[r2SCAN + T-matrix and Boltzmann transport] 3C-silicon carbide (F-43m), arsenic at the silicon position, charge +1, no free-carrier scattering, 1e20 defects/cm³ (remark: this method missed its lab check on dopants that give free carriers; the defect's scattering is probably a little low): mean phonon-defect scattering rate from the force-constant change alone (2 THz) = 0.0027 ns⁻¹, mean phonon-defect scattering rate from the force-constant change alone (3 THz) = 0.019 ns⁻¹, mean phonon-defect scattering rate from the force-constant change alone (4 THz) = 0.075 ns⁻¹, mean phonon-defect scattering rate from the force-constant change alone (6 THz) = 0.44 ns⁻¹, mean phonon-defect scattering rate from the force-constant change alone (8 THz) = 1.9 ns⁻¹, mean phonon-defect scattering rate from the force-constant change alone (12 THz) = 4.3 ns⁻¹
[PBEsol (partly with r2SCAN force constants) + T-matrix and Boltzmann transport] ZB indium phosphide, tantalum at the indium position, charge +2, no free-carrier scattering, 1e20 defects/cm³ (remark: the same calculation in r2SCAN missed its lab check on dopants that give free carriers; the defect's scattering is probably a little low; from a small supercell, whose images affect the defect strongly): mean phonon-defect scattering rate from the force-constant change alone (0.5 THz) = 0.079 ns⁻¹, mean phonon-defect scattering rate from the force-constant change alone (1 THz) = 2.9 ns⁻¹, mean phonon-defect scattering rate from the force-constant change alone (1.5 THz) = 42 ns⁻¹, mean phonon-defect scattering rate from the force-constant change alone (2 THz) = 67 ns⁻¹, mean phonon-defect scattering rate from the force-constant change alone (3 THz) = 29 ns⁻¹
[PBEsol (partly with r2SCAN force constants) + T-matrix and Boltzmann transport] wurtzite AlN (P63mc), Ag on Al's site, charge -2, no free-carrier scattering, 1e20 defects/cm³ (remark: the same calculation in r2SCAN missed its lab check on dopants that give free carriers; the defect's scattering is probably a little low; from a small supercell, whose images affect the defect strongly): mean phonon-defect scattering rate from the force-constant change alone (2 THz) = 0.64 ns⁻¹, mean phonon-defect scattering rate from the force-constant change alone (3 THz) = 4.7 ns⁻¹, mean phonon-defect scattering rate from the force-constant change alone (4 THz) = 100 ns⁻¹, mean phonon-defect scattering rate from the force-constant change alone (6 THz) = 100 ns⁻¹, mean phonon-defect scattering rate from the force-constant change alone (8 THz) = 140 ns⁻¹, mean phonon-defect scattering rate from the force-constant change alone (12 THz) = 130 ns⁻¹
[HSE06 (partly with r2SCAN force constants) + T-matrix and Boltzmann transport] sapphire (alumina), sodium at an interstitial site, charge +1, no free-carrier scattering, 1e20 defects/cm³ (remark: the same calculation in r2SCAN missed its lab check on dopants that give free carriers; the defect's scattering is probably a little low): mean phonon-defect scattering rate from the force-constant change alone (2 THz) = 0.27 ns⁻¹, mean phonon-defect scattering rate from the force-constant change alone (3 THz) = 1.5 ns⁻¹, mean phonon-defect scattering rate from the force-constant change alone (4 THz) = 5.1 ns⁻¹, mean phonon-defect scattering rate from the force-constant change alone (6 THz) = 42 ns⁻¹, mean phonon-defect scattering rate from the force-constant change alone (8 THz) = 130 ns⁻¹, mean phonon-defect scattering rate from the force-constant change alone (12 THz) = 170 ns⁻¹
[r2SCAN + T-matrix and Boltzmann transport] zinc-blende aluminum phosphide (F-43m), oxygen at the phosphorus position, charge +1, O relaxed off the site, no free-carrier scattering, 1e20 defects/cm³ (remark: this method missed its lab check on dopants that give free carriers; the defect's scattering is probably a little low): mean phonon-defect scattering rate from the force-constant change alone (1 THz) = 0.16 ns⁻¹, mean phonon-defect scattering rate from the force-constant change alone (1.5 THz) = 0.99 ns⁻¹, mean phonon-defect scattering rate from the force-constant change alone (2 THz) = 4.4 ns⁻¹, mean phonon-defect scattering rate from the force-constant change alone (3 THz) = 61 ns⁻¹, mean phonon-defect scattering rate from the force-constant change alone (4 THz) = 82 ns⁻¹, mean phonon-defect scattering rate from the force-constant change alone (6 THz) = 110 ns⁻¹
[HSE06 (partly with r2SCAN force constants) + T-matrix and Boltzmann transport] rhombohedral indium gallium zinc oxide (R3m), tantalum at the zinc position, ordered model, charge +3, no free-carrier scattering, 1e20 defects/cm³ (remark: the same calculation in r2SCAN missed its lab check on dopants that give free carriers; the defect's scattering is probably a little low; the real, disordered material conducts heat much less well): mean phonon-defect scattering rate from the force-constant change alone (0.5 THz) = 0.096 ns⁻¹, mean phonon-defect scattering rate from the force-constant change alone (1 THz) = 1.8 ns⁻¹, mean phonon-defect scattering rate from the force-constant change alone (1.5 THz) = 16 ns⁻¹, mean phonon-defect scattering rate from the force-constant change alone (2 THz) = 210 ns⁻¹, mean phonon-defect scattering rate from the force-constant change alone (3 THz) = 78 ns⁻¹, mean phonon-defect scattering rate from the force-constant change alone (4 THz) = 84 ns⁻¹
[r2SCAN + T-matrix and Boltzmann transport] rock-salt magnesium oxide, beryllium at the magnesium position, neutral, Be relaxed off the site, 1e20 defects/cm³ (remark: this method missed its lab check): mean phonon-defect scattering rate from the force-constant change alone (2 THz) = 0.48 ns⁻¹, mean phonon-defect scattering rate from the force-constant change alone (3 THz) = 3.0 ns⁻¹, mean phonon-defect scattering rate from the force-constant change alone (4 THz) = 17 ns⁻¹, mean phonon-defect scattering rate from the force-constant change alone (6 THz) = 160 ns⁻¹, mean phonon-defect scattering rate from the force-constant change alone (8 THz) = 86 ns⁻¹, mean phonon-defect scattering rate from the force-constant change alone (12 THz) = 120 ns⁻¹
[r2SCAN + T-matrix and Boltzmann transport] diamond cubic Si (Fd-3m), interstitial Cl, charge +1, no free-carrier scattering, 1e20 defects/cm³ (remark: this method missed its lab check on dopants that give free carriers; rough, as an atom is too loosely held to be harmonic): mean phonon-defect scattering rate from the force-constant change alone (1 THz) = 0.014 ns⁻¹, mean phonon-defect scattering rate from the force-constant change alone (1.5 THz) = 0.093 ns⁻¹, mean phonon-defect scattering rate from the force-constant change alone (2 THz) = 0.71 ns⁻¹, mean phonon-defect scattering rate from the force-constant change alone (3 THz) = 67 ns⁻¹, mean phonon-defect scattering rate from the force-constant change alone (4 THz) = 81 ns⁻¹, mean phonon-defect scattering rate from the force-constant change alone (6 THz) = 63 ns⁻¹
[PBEsol (partly with r2SCAN force constants) + T-matrix and Boltzmann transport] germanium-I, nickel at an interstitial site, neutral, 1e20 defects/cm³ (remark: the same calculation in r2SCAN missed its lab check; the host's gap nearly or wholly closes in this functional; rough, as an atom is too loosely held to be harmonic; sensitive to a small gap between the defect's levels): mean phonon-defect scattering rate from the force-constant change alone (0.5 THz) = 0.010 ns⁻¹, mean phonon-defect scattering rate from the force-constant change alone (1 THz) = 0.24 ns⁻¹, mean phonon-defect scattering rate from the force-constant change alone (1.5 THz) = 16 ns⁻¹, mean phonon-defect scattering rate from the force-constant change alone (2 THz) = 52 ns⁻¹, mean phonon-defect scattering rate from the force-constant change alone (3 THz) = 61 ns⁻¹, mean phonon-defect scattering rate from the force-constant change alone (4 THz) = 15 ns⁻¹
[PBEsol (partly with r2SCAN force constants) + T-matrix and Boltzmann transport] wurtzite gallium nitride (P63mc), nickel at the gallium position, neutral, 3 unpaired electrons, 1e20 defects/cm³ (remark: the same calculation in r2SCAN missed its lab check; leaves out scattering by the defect's spin or reorientation): mean phonon-defect scattering rate from the force-constant change alone (1 THz) = 0.0068 ns⁻¹, mean phonon-defect scattering rate from the force-constant change alone (1.5 THz) = 0.038 ns⁻¹, mean phonon-defect scattering rate from the force-constant change alone (2 THz) = 0.13 ns⁻¹, mean phonon-defect scattering rate from the force-constant change alone (3 THz) = 0.90 ns⁻¹, mean phonon-defect scattering rate from the force-constant change alone (4 THz) = 7.0 ns⁻¹, mean phonon-defect scattering rate from the force-constant change alone (6 THz) = 22 ns⁻¹
[PBEsol (partly with r2SCAN force constants) + T-matrix and Boltzmann transport] wurtzite zinc oxide (P63mc), arsenic at the zinc position, charge +3, no free-carrier scattering, 1e20 defects/cm³ (remark: the same calculation in r2SCAN missed its lab check on dopants that give free carriers; the defect's scattering is probably a little low): mean phonon-defect scattering rate from the force-constant change alone (1.5 THz) = 4.7 ns⁻¹, mean phonon-defect scattering rate from the force-constant change alone (2 THz) = 31 ns⁻¹, mean phonon-defect scattering rate from the force-constant change alone (3 THz) = 120 ns⁻¹, mean phonon-defect scattering rate from the force-constant change alone (4 THz) = 94 ns⁻¹
[HSE06 (partly with r2SCAN force constants) + T-matrix and Boltzmann transport] monoclinic gallium oxide, zirconium at the gallium position, octahedral Ga site, charge +1, no free-carrier scattering, 1e20 defects/cm³ (remark: the same calculation in r2SCAN missed its lab check on dopants that give free carriers; the defect's scattering is probably a little low; the longest shear waves are probably too slow): mean phonon-defect scattering rate from the force-constant change alone (1 THz) = 0.10 ns⁻¹
[HSE06 (partly with r2SCAN force constants) + T-matrix and Boltzmann transport] zinc-blende gallium arsenide, silicon at the gallium position, charge +1, no free-carrier scattering, 1e20 defects/cm³ (remark: the same calculation in r2SCAN missed its lab check on dopants that give free carriers; the defect's scattering is probably a little low): mean phonon-defect scattering rate from the force-constant change alone (0.5 THz) = 0.0016 ns⁻¹, mean phonon-defect scattering rate from the force-constant change alone (1 THz) = 0.029 ns⁻¹, mean phonon-defect scattering rate from the force-constant change alone (1.5 THz) = 0.29 ns⁻¹, mean phonon-defect scattering rate from the force-constant change alone (2 THz) = 3.5 ns⁻¹, mean phonon-defect scattering rate from the force-constant change alone (3 THz) = 17 ns⁻¹, mean phonon-defect scattering rate from the force-constant change alone (4 THz) = 1.1 ns⁻¹
[HSE06 (partly with r2SCAN force constants) + T-matrix and Boltzmann transport] cubic boron phosphide, aluminum at the boron position, neutral, 1e20 defects/cm³ (remark: the same calculation in r2SCAN missed its lab check): mean phonon-defect scattering rate from the force-constant change alone (1.5 THz) = 0.040 ns⁻¹, mean phonon-defect scattering rate from the force-constant change alone (2 THz) = 0.13 ns⁻¹, mean phonon-defect scattering rate from the force-constant change alone (3 THz) = 0.72 ns⁻¹, mean phonon-defect scattering rate from the force-constant change alone (4 THz) = 2.7 ns⁻¹, mean phonon-defect scattering rate from the force-constant change alone (6 THz) = 42 ns⁻¹, mean phonon-defect scattering rate from the force-constant change alone (8 THz) = 140 ns⁻¹
[PBEsol (partly with r2SCAN force constants) + T-matrix and Boltzmann transport] cubic boron nitride (F-43m), antimony at the boron position, charge +2, no free-carrier scattering, 1e20 defects/cm³ (remark: the same calculation in r2SCAN missed its lab check on dopants that give free carriers; the defect's scattering is probably a little low; from a small supercell, whose images affect the defect strongly): mean phonon-defect scattering rate from the force-constant change alone (3 THz) = 0.18 ns⁻¹, mean phonon-defect scattering rate from the force-constant change alone (4 THz) = 0.62 ns⁻¹, mean phonon-defect scattering rate from the force-constant change alone (6 THz) = 4.0 ns⁻¹, mean phonon-defect scattering rate from the force-constant change alone (8 THz) = 18 ns⁻¹, mean phonon-defect scattering rate from the force-constant change alone (12 THz) = 180 ns⁻¹, mean phonon-defect scattering rate from the force-constant change alone (16 THz) = 120 ns⁻¹
[PBEsol (partly with r2SCAN force constants) + T-matrix and Boltzmann transport] zinc-blende GeSi, nitrogen at an interstitial site, ordered model, charge -1, no free-carrier scattering, 1e20 defects/cm³ (remark: the same calculation in r2SCAN missed its lab check on dopants that give free carriers; from a small supercell, whose images affect the defect strongly; the real, disordered material conducts heat much less well): mean phonon-defect scattering rate from the force-constant change alone (0.5 THz) = 0.049 ns⁻¹, mean phonon-defect scattering rate from the force-constant change alone (1 THz) = 1.0 ns⁻¹, mean phonon-defect scattering rate from the force-constant change alone (1.5 THz) = 13 ns⁻¹, mean phonon-defect scattering rate from the force-constant change alone (2 THz) = 110 ns⁻¹, mean phonon-defect scattering rate from the force-constant change alone (3 THz) = 71 ns⁻¹, mean phonon-defect scattering rate from the force-constant change alone (4 THz) = 60 ns⁻¹
[r2SCAN + T-matrix and Boltzmann transport] wurtzite indium nitride, antimony at the indium position, charge +2, no free-carrier scattering, 1e20 defects/cm³ (remark: this method missed its lab check on dopants that give free carriers; the defect's scattering is probably a little low): mean phonon-defect scattering rate from the force-constant change alone (0.5 THz) = 0.0069 ns⁻¹, mean phonon-defect scattering rate from the force-constant change alone (1 THz) = 0.12 ns⁻¹, mean phonon-defect scattering rate from the force-constant change alone (1.5 THz) = 0.61 ns⁻¹, mean phonon-defect scattering rate from the force-constant change alone (2 THz) = 2.3 ns⁻¹, mean phonon-defect scattering rate from the force-constant change alone (3 THz) = 20 ns⁻¹, mean phonon-defect scattering rate from the force-constant change alone (4 THz) = 27 ns⁻¹
[r2SCAN + T-matrix and Boltzmann transport] diamond (carbon), substitutional sulfur, charge +2, no free-carrier scattering, 1e20 defects/cm³ (remark: this method missed its lab check on dopants that give free carriers): mean phonon-defect scattering rate from the force-constant change alone (4 THz) = 0.025 ns⁻¹, mean phonon-defect scattering rate from the force-constant change alone (6 THz) = 0.14 ns⁻¹, mean phonon-defect scattering rate from the force-constant change alone (8 THz) = 0.48 ns⁻¹, mean phonon-defect scattering rate from the force-constant change alone (12 THz) = 2.8 ns⁻¹, mean phonon-defect scattering rate from the force-constant change alone (16 THz) = 16 ns⁻¹, mean phonon-defect scattering rate from the force-constant change alone (24 THz) = 37 ns⁻¹
[r2SCAN + T-matrix and Boltzmann transport] monoclinic hafnium oxide (P21/c), carbon at the hafnium position, charge -4, C relaxed off the site, like an interstitial beside a vacancy, no free-carrier scattering, 1e20 defects/cm³ (remark: this method missed its lab check on dopants that give free carriers; the defect's scattering is probably a little low; the host's anharmonic force constants fit less well than usual): mean phonon-defect scattering rate from the force-constant change alone (1.5 THz) = 55 ns⁻¹, mean phonon-defect scattering rate from the force-constant change alone (2 THz) = 160 ns⁻¹, mean phonon-defect scattering rate from the force-constant change alone (3 THz) = 140 ns⁻¹, mean phonon-defect scattering rate from the force-constant change alone (4 THz) = 150 ns⁻¹, mean phonon-defect scattering rate from the force-constant change alone (6 THz) = 160 ns⁻¹, mean phonon-defect scattering rate from the force-constant change alone (8 THz) = 190 ns⁻¹
[HSE06 (partly with r2SCAN force constants) + T-matrix and Boltzmann transport] cubic BAs (F-43m), H on As's site, charge -1, 1 unpaired electron, H relaxed off the site, no free-carrier scattering, 1e20 defects/cm³ (remark: the same calculation in r2SCAN missed its lab check on dopants that give free carriers; leaves out scattering by the defect's spin or reorientation): mean phonon-defect scattering rate from the force-constant change alone (1.5 THz) = 1.5 ns⁻¹, mean phonon-defect scattering rate from the force-constant change alone (2 THz) = 28 ns⁻¹, mean phonon-defect scattering rate from the force-constant change alone (3 THz) = 38 ns⁻¹, mean phonon-defect scattering rate from the force-constant change alone (4 THz) = 110 ns⁻¹, mean phonon-defect scattering rate from the force-constant change alone (6 THz) = 78 ns⁻¹, mean phonon-defect scattering rate from the force-constant change alone (8 THz) = 83 ns⁻¹
[PBEsol (partly with r2SCAN force constants) + T-matrix and Boltzmann transport] β-silicon nitride (P63/m), phosphorus at the silicon position, charge -1, P relaxed off the site, like an interstitial beside a vacancy, no free-carrier scattering, 1e20 defects/cm³ (remark: the same calculation in r2SCAN missed its lab check on dopants that give free carriers; the defect's scattering is probably a little low; this method makes the pure crystal's conductivity far too high): mean phonon-defect scattering rate from the force-constant change alone (2 THz) = 0.78 ns⁻¹, mean phonon-defect scattering rate from the force-constant change alone (3 THz) = 7.5 ns⁻¹, mean phonon-defect scattering rate from the force-constant change alone (4 THz) = 10 ns⁻¹, mean phonon-defect scattering rate from the force-constant change alone (6 THz) = 120 ns⁻¹, mean phonon-defect scattering rate from the force-constant change alone (8 THz) = 130 ns⁻¹, mean phonon-defect scattering rate from the force-constant change alone (12 THz) = 120 ns⁻¹